According to r2SCAN meta-GGA, an In atom (neighbours O at 2.07, 2.10, 2.15, 2.19 and 2.31 Å; nearest metal Ga at 3.18 Å; 5.01 Å from the defect) at an O vacancy (charge +1; the missing O was bonded to 1 Ga and 3 Zn; nearest metals Ga at 1.8 Å, Zn at 1.9 Å, Zn at 2.3 Å, Zn at 2.7 Å and Zn at 3.0 Å) in amorphous indium gallium zinc oxide with an atomic ratio of In:Ga:Zn = 1:3:6 (remark: not checked against measurements; a learned potential made the glass; this method's Ga and In couplings were 30 to 70% too small in two measured radicals; the isotropic part lacks core polarization; this form is never the stable one in HSE06) has an isotropic hyperfine parameter a for In-115 of 65.9 MHz, a smallest-magnitude principal value of the ¹¹⁵In hyperfine tensor of 63.9 MHz, a ¹¹⁵In HFCC (intermediate-magnitude principal component) of 64.1 MHz and a principal value of A(¹¹⁵In) with the largest magnitude of 69.8 MHz.

According to rev-vdW-DF2, Ir(CH2CCH2) adspecies on the Si-terminated (011) surface of IrSi (cell axes b < a < c) has a longest carbon-carbon bond length in the adsorbate of 1.52 Å.

At the r2SCAN meta-GGA level, slip by 1/3[1-100] on the (0001) plane in elemental silicon (space group No. 194) (glide-set plane) shows a Burgers vector magnitude of the slip of 2.212 Å.

At the ωB97M-V//ωB97X-D3(BJ) level, the gas-phase ion-pair formation e⁻ + ReO3(OMe) → ReO2(OMe)⁺ + O⁻ + e⁻ (remark: not checked against measurements) shows a thermochemical reaction threshold ΔE(0 K) of 13.31 eV.

According to transition-state theory with Eckart tunneling on CCSD(T)//ωB97X-D3(BJ), the gas-phase abstraction pathway from HfCl4 + SiCl3 to HfCl3 + SiCl4 (remark: not checked against measurements; strong spin-orbit coupling is left out; its basis overbinds saddles with such heavy atoms, so the barrier is probably too low) has a log10 of the high-pressure-limit rate constant (cm³ molecule⁻¹ s⁻¹) at 100 °C of -20.2, a log10 of the high-pressure-limit rate constant (cm³ molecule⁻¹ s⁻¹) at 200 °C of -19.1, a log10 of the high-pressure-limit rate constant (cm³ molecule⁻¹ s⁻¹) at 300 °C of -18.3 and a log10 of the high-pressure-limit rate constant (cm³ molecule⁻¹ s⁻¹) at 400 °C of -17.8.

At the r2SCAN-D4//ωB97X-D3(BJ) level, the gas-phase dissociative ionization e⁻ + AsH2(vinyl) → AsH2⁺ + C2H3 + 2 e⁻ (remark: not checked against measurements) shows a thermochemical reaction threshold ΔE(0 K) of 12.48 eV.

At the r2SCAN meta-GGA level, a Zn-on-Y substitution (Zn_{Y}) in bixbyite yttrium sesquioxide (charge q = -1, host site Y (CN 6, d(Y–O) = 2.28 Å)) (remark: such values missed their lab check) shows an O 1s core-electron binding energy shift ΔCEBE referenced to defect-free bulk (initial-state model, mean of 3 atoms at a distance of 2.2 Å from the defect centre) of -0.48 eV and an O 1s core-electron binding energy shift ΔCEBE referenced to defect-free bulk (initial-state model, mean of 3 atoms at a distance of 2.3 Å from the defect centre) of -0.51 eV.

According to DD-RSH-CAM, a Zn-on-Al substitution (Zn_{Al}) in sapphire (aluminum(III) oxide) (remark: a lower state may be missing; the host's gap may be too wide; this method missed its lab check) has a transition level ε(+/0) measured from the VBM of 1.93 eV, a transition level ε(+/0) measured down from the CBM of 8.05 eV, a transition level ε(0/-) measured from the VBM of 2.27 eV and a transition level ε(0/-) measured down from the CBM of 7.71 eV.

According to r2SCAN-D4//ωB97X-D3(BJ), cleavage of the ZrF(OH)2–OH bond in gas-phase ZrF(OH)3 (remark: not checked against measurements) has a D_0 of 5.30 eV.

At the HSE06 hybrid DFT level, monoclinic (P21/c) Hf0.5Zr0.5O2 with S on 3.12% of the anion sites (zero pressure, one Hf16Zr16O62S2 SQS) shows an ε_r^S (static, mean) of 19.3, a smallest principal component of the clamped static dielectric tensor of 16.2, a median principal value of the static relative permittivity tensor, constant strain of 20.1 and a highest principal static k value at fixed strain of 21.6.

At the a collision-limit estimate on r2SCAN-D4//PBE0-D3(BJ) with Lindemann falloff level, the gas-phase reaction Rh(EtCp)(cod) → Rh(cod) + EtCp (cod: 1,5-cyclooctadiene) (remark: not checked against measurements) shows a log10 of the upper limit to the rate constant in s⁻¹ at 300 °C in 100 Pa of N2 of -13.0.

At the HSE06 + Boltzmann transport with a constant mean free path level, θ-TaN (space group P-6m2) (r2SCAN structure) (remark: not checked against measurements; its Fermi surface is small, so slight doping could change this greatly) shows an orbital MR (B ⊥ I, Bλ = 100 T nm, three-axis average) of 2.0 %, an orbital MR (B ⊥ I, Bλ = 1000 T nm, three-axis average) of 160 %, an orbital Δρ_∥/ρ_0 averaged over three axes at Bℓ = 100 T·nm of 0.036 % and an orbital Δρ_∥/ρ_0 averaged over three axes at Bℓ = 1000 T·nm of 0.70 %.